Computed values

* I4/mmm Sr2ZnN2(001) on Fm-3m NaCl(100), fit 2: r2SCAN+rVV10 with HSE06 band edges VBO (film − the substrate) 4.69 eV, CBO (film − the substrate) -0.380 eV
* Pnma Cs2S(001) on I-42d AgGaS2(110): r2SCAN+rVV10 with HSE06 band edges VBO (film − the substrate) 0.447 eV, CBO (film − the substrate) 1.39 eV
* cubic CaO(100) with a rhombohedral B(01-12) overlayer: r2SCAN+rVV10 with HSE06 band edges VBO (film − the substrate) 3.53 eV, CBO (film − the substrate) 0.276 eV
* P63mc AlN(10-10) on P4/nmm SrHBr(001): r2SCAN+rVV10 with HSE06 band edges VBO (film − the substrate) 0.846 eV, CBO (film − the substrate) 1.71 eV
* Fm-3m K2Te(110) on R-3m RbErS2(10-14): r2SCAN+rVV10 with HSE06 band edges (remark: 4f levels left out) VBO (film − the substrate) 0.448 eV, CBO (film − the substrate) 0.0672 eV
* P42/mnm Bi2MgO6(101) on R-3 ZnPdF6(01-12): r2SCAN+rVV10 with HSE06 band edges VBO (film − the substrate) 0.726 eV, CBO (film − the substrate) -2.11 eV
* cubic Ge(111) with an antifluorite Be2C(111) overlayer: r2SCAN+rVV10 with HSE06 band edges VBO (film − the substrate) -0.491 eV, CBO (film − the substrate) 0.747 eV
* P4/ncc Sr3SiO5(100) on P-3m1 La2O3(0001): r2SCAN+rVV10 with HSE06 band edges VBO (film − the substrate) 0.713 eV, CBO (film − the substrate) 1.05 eV
* cubic Ge(100) with a rhombohedral RbLuS2(0001) overlayer, fit 2: r2SCAN+rVV10 with HSE06 band edges VBO (film − the substrate) -0.447 eV, CBO (film − the substrate) 2.11 eV
* hexagonal ZnO(10-10) with a trigonal PtS2(0001) overlayer: r2SCAN+rVV10 with HSE06 band edges VBO (film − the substrate) 0.572 eV, CBO (film − the substrate) -0.750 eV
* orthorhombic Ca2SiO4(100) with a tetragonal AgInSe2(110) overlayer: r2SCAN+rVV10 with HSE06 band edges VBO (film − the substrate) 2.49 eV, CBO (film − the substrate) -2.56 eV
* tetragonal HfO2(001) with a monoclinic InTaO4(010) overlayer: r2SCAN+rVV10 with HSE06 band edges VBO (film − the substrate) -0.0978 eV, CBO (film − the substrate) -1.04 eV
* trigonal CaMg2N2(0001) with a hexagonal PrBr3(10-10) overlayer: r2SCAN+rVV10 with HSE06 band edges (remark: 4f levels left out) VBO (film − the substrate) -3.52 eV, CBO (film − the substrate) -2.52 eV
* cubic Si(110) with a tetragonal ScVO4(101) overlayer: r2SCAN+rVV10 with HSE06 band edges VBO (film − the substrate) -3.17 eV, CBO (film − the substrate) -0.151 eV
* tetragonal Si3Ge(112) [diamond structure (110)] with an antifluorite Na2O(110) overlayer: r2SCAN+rVV10 with HSE06 band edges VBO (film − the substrate) -3.37 eV, CBO (film − the substrate) -0.603 eV
* Imma Zn2SnO4(101) [spinel (111)] on I41/amd TbVO4(110): r2SCAN+rVV10 with HSE06 band edges (remark: 4f levels left out) VBO (film − the substrate) 2.19 eV, CBO (film − the substrate) 0.550 eV
* antifluorite Na2O(111) with an orthorhombic BaCO3(100) overlayer: r2SCAN+rVV10 with HSE06 band edges VBO (film − the substrate) -2.58 eV, CBO (film − the substrate) 0.0920 eV
* I-42d CuBS2(110) on P-6m2 InSe(0001): r2SCAN+rVV10 with HSE06 band edges VBO (film − the substrate) -0.479 eV, CBO (film − the substrate) 1.16 eV
* hexagonal SrIn2P2(0001) with a monoclinic Y2GeO5(10-1) overlayer: r2SCAN+rVV10 with HSE06 band edges VBO (film − the substrate) -3.92 eV, CBO (film − the substrate) 0.944 eV
* orthorhombic BaCu2Se2(101) with a trigonal Ge2As2Te5(0001) overlayer: r2SCAN+rVV10 with HSE06 band edges VBO (film − the substrate) -0.0761 eV, CBO (film − the substrate) -1.31 eV
* cubic SrSe(100) with an orthorhombic BaSiO3(001) overlayer: r2SCAN+rVV10 with HSE06 band edges VBO (film − the substrate) -2.86 eV, CBO (film − the substrate) 0.657 eV
* orthorhombic BaPdS2(110) with a trigonal SiO2(10-10) overlayer: r2SCAN+rVV10 with HSE06 band edges VBO (film − the substrate) -3.93 eV, CBO (film − the substrate) 2.73 eV
* hexagonal BeO(11-20) with a hexagonal BaAgSb(0001) overlayer: r2SCAN+rVV10 with HSE06 band edges VBO (film − the substrate) 6.95 eV, CBO (film − the substrate) -2.29 eV
* rhombohedral GeSb2Te4(0001) with a perovskite YScO3(110) overlayer: r2SCAN+rVV10 with HSE06 band edges VBO (film − the substrate) -1.80 eV, CBO (film − the substrate) 4.27 eV